Computed values

Rb$_{2}$W$_{3}$O$_{9}$(TeO$_{3}$) (P31c)
functional: DFT-r2SCAN
ΔH$_{f}$: -2.2 eV/atom

yttrium pyrogermanate (Fd-3m), temperature: 300, mass of: Y, mass: 114.8
functional: Boltzmann equation in PET-MAD, on a structure that the potential relaxed and DFT didn't, with Y's mass set to 114.8
direction-averaged lattice thermal conductivity κ$_{lat}$ at 300 K from the phonon BTE with a machine learning potential and one element's atomic mass altered: 7.70 W/m·K
phonon thermal conductivity κ$_{ph}$ in the best heat-conducting direction at 300 K with the mass of one atomic species altered (Boltzmann transport, machine learning interatomic potential): 7.70 W/m·K
smallest eigenvalue of κ$_{lat}$ (MLIP, phonon BTE, T = 300 K, one element's mass altered): 7.70 W/m·K
lattice thermal conductivity anisotropy ratio κ$_{max}$/κ$_{min}$ at 300 K (BTE, machine-learned potential, one element's mass changed): 1.00
average κ$_{L}$ at 300 K without isotope scattering (MLIP, BTE, one element's mass altered): 7.74 W/m·K
MLIP-BTE average phonon linewidth normalized by frequency at 300 K with mass substitution on one element: 2.14 %